Computed values

## cubic scandium hydride (Sc2H3) (space group Pm-3m, No. 221)
r²SCAN results
volume: 10.7 A^3/atom